Computed values

r²SCAN+rVV10 gives the reaction Fe(CH3)2* + F* → Fe vacancy + FeF(CH3)2(g) at a top Fe atom (originally bonded to 5 F) on fivefold site of FeF3(01-12) (lateral cell area of 1.33 nm²) (remark: not checked against measurements; a state may be metastable; its electronic state is in doubt) a desorption energy of the etch product of 3.90 eV.
HSE06-D3(BJ)//r²SCAN+rVV10 gives the reaction MgCl2(CH3CN)2* + 2 H* (on O) → Mg vacancy holding 2 H + MgCl2(CH3CN)2(g) at a top Mg atom (originally bonded to 5 O) on clean MgO(100) slab (lateral cell area of 1.41 nm²) (remark: not checked against measurements; a state may be metastable) a desorption energy of the etch product of 3.00 eV.
rev-vdW-DF2//r²SCAN+rVV10 gives the reaction Zn(acnac)2* → Zn vacancy + Zn(acnac)2(g) (acnac = 4-iminopent-2-en-2-olate) at a top Zn atom (originally bonded to 4 F and 1 O) on fluorinated (10-10) facet of wurtzite-phase ZnO carrying 11.9 F per square nanometre (lateral cell area of 1.34 nm²) (remark: not checked against measurements; the surface is metastable, as it has a lower form) a desorption energy of the etch product of 2.56 eV.
HSE06-D3(BJ)//r²SCAN+rVV10 predicts that the reaction Ga(NH2)3* → Ga vacancy + Ga(NH2)3(g) at a top Ga atom (originally bonded to 5 F) on fivefold site of GaF3(01-12) (lateral cell area of 2.01 nm²) (remark: not checked against measurements) has a desorption energy of the etch product of 5.71 eV.
r²SCAN+rVV10 predicts that the reaction Zn(OCH3)2* → Zn(OCH3)2(g) at the added Zn atom (originally bonded to 5 F) on ZnF2(110) surface with one added formula unit of ZnF2 (lateral cell area of 1.65 nm²) (remark: not checked against measurements) has a desorption energy of the etch product of 3.09 eV.
HSE06-D3(BJ)//r²SCAN+rVV10 predicts that the reaction Co(N2H4)2* + 2 Cl* → CoCl2(N2H4)2(g) at the added Co atom (originally bonded to 4 Cl) on CoCl2(10-14) surface with one added formula unit of CoCl2 (lateral cell area of 1.49 nm²) (remark: not checked against measurements; another spin state is close in energy) has a desorption energy of the etch product of 2.44 eV.
r²SCAN+rVV10 gives the reaction Cd(py)* + 2 F* → Cd vacancy + CdF2(py)(g) (py = pyridine) at a top Cd atom (originally bonded to 7 F) on CdF2(111) surface (lateral cell area of 1.50 nm²) (remark: not checked against measurements) a desorption energy of the etch product of 4.85 eV.
rev-vdW-DF2//r²SCAN+rVV10 predicts that the reaction Hf(OiPr)4* → Hf vacancy + Hf(OiPr)4(g) at a top Hf atom (originally bonded to 6 F; already out on the surface, 6.3 Å from its lattice site) on fluorine-terminated m-HfO2(-111) with a F surface density of 18.3 nm⁻² (for a reconstructed variant of the surface, lateral cell area 1.31 nm²) (remark: not checked against measurements; includes a rearrangement of the surface; the surface has many rebuilt forms, and lower ones may exist; the surface is metastable, as it has a lower form) has a desorption energy of the etch product of 3.35 eV.
r²SCAN+rVV10 gives the reaction Al(CF3COO)3* → Al vacancy + Al(CF3COO)3(g) at a top Al atom (originally bonded to 6 F) on six-coordinate site of α-AlF3(01-12) (lateral cell area of 1.92 nm²) (remark: not checked against measurements; a state may be metastable) a desorption energy of the etch product of 6.03 eV.
rev-vdW-DF2//r²SCAN+rVV10 predicts that the reaction Sn(OCH3)3* + F* → Sn vacancy + SnF(OCH3)3(g) at a top Sn atom (originally bonded to 5 O and 1 F) on surface-fluorinated rutile-type SnO2(110) with an areal F density of 9.3 nm⁻² (lateral cell area of 1.29 nm²) (remark: not checked against measurements; a state may be metastable; sensitive to the slab's thickness; the last uptake includes an O atom's return to its site) has a desorption energy of the etch product of 2.90 eV.
HSE06-D3(BJ)//r²SCAN+rVV10 gives the reaction Mg(PF3)* + 2 Cl* → Mg vacancy + MgCl2(PF3)(g) at a top Mg atom (originally bonded to 5 Cl) on MgCl2(10-14) surface (lateral cell area of 1.56 nm²) (remark: not checked against measurements) a desorption energy of the etch product of 3.58 eV.
r²SCAN+rVV10 predicts that the reaction In(tfac)* + 2 F* → In vacancy + InF2(tfac)(g) (tfac = trifluoroacetylacetonate) at a top In atom (originally bonded to 6 F) on InF3(01-12) surface (lateral cell area of 1.17 nm²) (remark: not checked against measurements) has a desorption energy of the etch product of 4.63 eV.
r²SCAN+rVV10 gives the reaction ZrH* + 3 F* → ZrHF3(g) at the added Zr atom (originally bonded to 6 F) on β-ZrF4(100) slab with one ZrF4 unit added (lateral cell area of 1.54 nm²) (remark: not checked against measurements) a desorption energy of the etch product of 1.99 eV.
r²SCAN+rVV10 predicts that the reaction HfI4* → HfI4(g) at the added Hf atom (originally bonded to 6 F) on HfF4(100) with one added HfF4 unit (1.52 nm² cell) (remark: not checked against measurements) has a desorption energy of the etch product of 1.35 eV.
HSE06-D3(BJ)//r²SCAN+rVV10 predicts that the reaction Cr(acac)3* → Cr vacancy + Cr(acac)3(g) at a top Cr atom (originally bonded to 5 F) on fivefold site of CrF3(01-12) (lateral cell area of 1.27 nm²) (remark: not checked against measurements; a state may be metastable; crowded by its periodic images; includes a rearrangement of the surface) has a desorption energy of the etch product of 3.31 eV.
HSE06-D3(BJ)//r²SCAN+rVV10 gives the reaction Sr(HCOO)* + F* → Sr vacancy + SrF(HCOO)(g) at a top Sr atom (originally bonded to 7 F) on SrF2(111) (1.29 nm² cell) (remark: not checked against measurements) a desorption energy of the etch product of 6.12 eV.
HSE06-D3(BJ)//r²SCAN+rVV10 predicts that the reaction Pd(OCH3)2* → Pd vacancy + Pd(OCH3)2(g) at a top Pd atom (originally bonded to 4 Cl) on α-PdCl2 (110) surface (lateral cell area of 1.55 nm²) (remark: not checked against measurements) has a desorption energy of the etch product of 5.33 eV.
HSE06-D3(BJ)//r²SCAN+rVV10 predicts that the reaction Ti(CH3COO)4* + 4 H* (on O) → Ti vacancy holding 4 H + Ti(CH3COO)4(g) at a top Ti atom (originally bonded to 5 O) on unmodified anatase TiO2(101) (lateral cell area of 1.55 nm²) (remark: not checked against measurements; a state may be metastable; the last uptake includes an O atom's return to its site) has a desorption energy of the etch product of 4.05 eV.
rev-vdW-DF2//r²SCAN+rVV10 gives the reaction Sc(NH2)* + 2 F* → Sc vacancy + ScF2(NH2)(g) at a top Sc atom (originally bonded to 5 F) on ScF3(100) at its fivefold site (1.62 nm² cell) (remark: not checked against measurements; includes a rearrangement of the surface; the vacancy's form may be peculiar to r2SCAN+rVV10) a desorption energy of the etch product of 5.27 eV.
HSE06-D3(BJ)//r²SCAN+rVV10 predicts that the reaction La(SMe2)* + 3 Cl* → La vacancy + LaCl3(SMe2)(g) at a top La atom (originally bonded to 8 Cl) on LaCl3(10-10) surface (lateral cell area of 1.96 nm²) (remark: not checked against measurements) has a desorption energy of the etch product of 5.07 eV.
RPBE//r²SCAN+rVV10 gives the reaction Cu(acnac)* → Cu vacancy + Cu(acnac)(g) (acnac = 4-iminopent-2-en-2-olate) at a top Cu atom (originally bonded to 3 Cl) on CuCl(110) surface (lateral cell area of 1.60 nm²) (remark: not checked against measurements; the whole slab distorted, so it may not be the real surface) a desorption energy of the etch product of 0.54 eV.
HSE06-D3(BJ)//r²SCAN+rVV10 predicts that the reaction Mg(THF)* + 2 F* → Mg vacancy + MgF2(THF)(g) at a top Mg atom (originally bonded to 5 F) on MgF2(110) surface (lateral cell area of 1.58 nm²) (remark: not checked against measurements) has a desorption energy of the etch product of 6.06 eV.
r²SCAN+rVV10 predicts that the reaction Si(SCH3)4* + 4 H* (on O) → Si vacancy holding 4 H + Si(SCH3)4(g) at a top Si atom (originally bonded to 4 O) on a-SiO2 carrying 1.4 free OH nm⁻² (lateral cell area of 1.45 nm²) (remark: not checked against measurements; a state may be metastable; another Si also takes a fifth neighbour, which the equation doesn't show; one patch of a glass that a learned potential made; the site is in a strained three-membered ring; the surface is metastable, as it has a lower form) has a desorption energy of the etch product of 1.24 eV.
r²SCAN+rVV10 gives the reaction Sn(CF3COO)* + 3 F* → Sn vacancy + SnF3(CF3COO)(g) at a top Sn atom (originally bonded to 6 F) on SnF4(001) surface (lateral cell area of 1.65 nm²) (remark: not checked against measurements) a desorption energy of the etch product of 4.41 eV.
RPBE//r²SCAN+rVV10 gives the reaction Ni(PMe3)2* + 2 F* → Ni vacancy + NiF2(PMe3)2(g) at a top Ni atom (originally bonded to 5 F) on NiF2(110) (1.20 nm² cell) (remark: not checked against measurements) a desorption energy of the etch product of 0.92 eV.
r²SCAN+rVV10 gives the reaction Mn(N2H4)* + 2 Cl* → Mn vacancy + MnCl2(N2H4)(g) at a top Mn atom (originally bonded to 5 Cl) on MnCl2(10-14) (1.58 nm² cell) (remark: not checked against measurements) a desorption energy of the etch product of 2.80 eV.
HSE06-D3(BJ)//r²SCAN+rVV10 gives the reaction Cu(PMe3)2* + Br* → Cu vacancy + CuBr(PMe3)2(g) at a top Cu atom (originally bonded to 3 Br) on CuBr(110) surface (lateral cell area of 1.78 nm²) (remark: not checked against measurements; a state may be metastable; the whole slab distorted, so it may not be the real surface) a desorption energy of the etch product of 2.58 eV.
rev-vdW-DF2//r²SCAN+rVV10 predicts that the reaction Hf(NH2)4* → Hf vacancy + Hf(NH2)4(g) at a top Hf atom (originally bonded to 4 O and 3 Cl) on HfO2(-111) (monoclinic, chlorinated surface, 9.2 Cl/nm²) (lateral cell area of 1.31 nm²) (remark: not checked against measurements; includes the strain of a crowded layer; may include a rearrangement of the surface) has a desorption energy of the etch product of 3.96 eV.
RPBE//r²SCAN+rVV10 gives the reaction Cu(Me2amd)2* → Cu vacancy + Cu(Me2amd)2(g) (Me2amd = N,N'-dimethylacetamidinate) at a top Cu atom (originally bonded to 4 Cl) on CuCl2(001) (1.67 nm² cell) (remark: not checked against measurements; a lower magnetic state may exist; a state is an ion pair, not a neutral adsorbed molecule; a state may be metastable; an electron also moves, which the equation doesn't show; its electronic state is in doubt) a desorption energy of the etch product of 0.66 eV.
r²SCAN+rVV10 predicts that the reaction AlCl3(PEt3)* + 3 H* (on O) → Al vacancy holding 3 H + AlCl3(PEt3)(g) at a top Al atom (originally bonded to 3 O) on Al2O3(0001) (α phase, bare surface) (lateral cell area of 1.37 nm²) (remark: not checked against measurements; a state may be metastable) has a desorption energy of the etch product of 2.91 eV.
rev-vdW-DF2//r²SCAN+rVV10 predicts that the reaction CuCl(NH3)* + H* (on O) → Cu vacancy holding 1 H + CuCl(NH3)(g) at a top Cu atom (originally bonded to 1 O) on clean Cu2O(111) slab (lateral cell area of 1.24 nm²) (remark: not checked against measurements; a state may be metastable; its electronic state is in doubt) has a desorption energy of the etch product of 2.06 eV.
rev-vdW-DF2//r²SCAN+rVV10 predicts that the reaction YCl3(TMEDA)* + 3 H* (on O) → Y vacancy holding 3 H + YCl3(TMEDA)(g) (TMEDA = tetramethylethylenediamine) at a top Y atom (originally bonded to 5 O) on pristine bixbyite Y2O3(111) surface (lateral cell area of 1.94 nm²) (remark: not checked against measurements; a state may be metastable) has a desorption energy of the etch product of 5.44 eV.